Computed values

Na₃CmO₄ in Fmmm, orthorhombic / hybrid DFT (HSE06) / computed least direct gap: 0.19 eV
TbRe₂SiC in Cmcm, orthorhombic / DFT (r2SCAN) / states at the Fermi level: 0.43 per eV per atom
Sm₃OSF₅ in Pm, monoclinic / DFT (r2SCAN) / mean Bader charge (Sm): 2.27 e / mean Bader charge (O): -1.38 e / mean Bader charge (S): -1.34 e / mean Bader charge (F): -0.82 e
C40 tantalum digermanide / DFT (r2SCAN) / shear modulus: 116 GPa / Young's modulus: 282 GPa / Poisson ratio: 0.21 / density: 11.3 g/cm³ / hydrostatic bulk modulus: 162 GPa / universal anisotropy index: 0.11; vs expt.: density 11.392 g/cm³ (CrSi2 type, X-ray density)